First-principles data

* ZrHf3O8 in P-1: hybrid DFT (HSE06) ε_∞ 4.34, index of refraction 2.08, n_max − n_min 0.078, electronic zero-frequency reflectivity R(0) 0.123, electronic contribution to the polarizability 17.5 Å³ per formula unit
* CuBa2Si2O7 in P-42_1m: hybrid DFT (HSE06) ε_∞ 2.93, index of refraction 1.71, n_max − n_min 0.042, electronic zero-frequency reflectivity R(0) 0.069, electronic contribution to the polarizability 17.1 Å³ per formula unit
* AlGaSe3 in Cmc2_1: r2SCAN and r2SCAN+rVV10 ε_∞ 6.80, vibrational part of the static dielectric constant 4.07, index of refraction 2.61, n_max − n_min 0.440, electronic zero-frequency reflectivity R(0) 0.199, electronic contribution to the polarizability 18.0 Å³ per formula unit
* Sb4O5Br2 in P2_1/c: DFT (r2SCAN) ε_∞ 4.96, vibrational part of the static dielectric constant 21.5, index of refraction 2.23, n_max − n_min 0.118, electronic zero-frequency reflectivity R(0) 0.145, electronic contribution to the polarizability 31.7 Å³ per formula unit
* magnesium zirconate in R3c: DFT (r2SCAN) ε_∞ 4.02, vibrational part of the static dielectric constant 14.3, index of refraction 2.00, n_max − n_min 0.038, electronic zero-frequency reflectivity R(0) 0.112, electronic contribution to the polarizability 6.88 Å³ per formula unit
* Mo2CrTlO8 in Pnma: r2SCAN+U and HSE06 ε_∞ 3.87, vibrational part of the static dielectric constant 6.45, index of refraction 1.97, n_max − n_min 0.064, electronic zero-frequency reflectivity R(0) 0.106, electronic contribution to the polarizability 21.8 Å³ per formula unit
* MgGeSe3 in P2_1/m: hybrid DFT (HSE06) ε_∞ 6.13, index of refraction 2.48, n_max − n_min 0.279, electronic zero-frequency reflectivity R(0) 0.180, electronic contribution to the polarizability 19.6 Å³ per formula unit
* PdBaTe in P6_3/mmc: r2SCAN and r2SCAN+rVV10 ε_∞ 11.1, vibrational part of the static dielectric constant 5.11, index of refraction 3.33, n_max − n_min 0.831, electronic zero-frequency reflectivity R(0) 0.290, electronic contribution to the polarizability 15.9 Å³ per formula unit
* cubic Ca2Sn in Fm-3m: DFT (r2SCAN) ε_∞ 9.84, vibrational part of the static dielectric constant 5.06, index of refraction 3.14, n_max − n_min 0.000, electronic zero-frequency reflectivity R(0) 0.267, electronic contribution to the polarizability 19.1 Å³ per formula unit
* NaGd(SO4)2·H2O in P3_221: r2SCAN and HSE06 (remark: has imaginary modes) ε_∞ 2.50, index of refraction 1.58, n_max − n_min 0.050, electronic zero-frequency reflectivity R(0) 0.051, electronic contribution to the polarizability 13.9 Å³ per formula unit, highest longitudinal-optic (LO) polar mode frequency 3801 1/cm
* In2Cu2O5 in Pna2_1: hybrid DFT (HSE06) ε_∞ 4.38, index of refraction 2.09, n_max − n_min 0.118, electronic zero-frequency reflectivity R(0) 0.125, electronic contribution to the polarizability 13.6 Å³ per formula unit
* weberite-type TaLa3O7 in Cmcm: hybrid DFT (HSE06) ε_∞ 4.13, index of refraction 2.03, n_max − n_min 0.015, electronic zero-frequency reflectivity R(0) 0.116, electronic contribution to the polarizability 20.4 Å³ per formula unit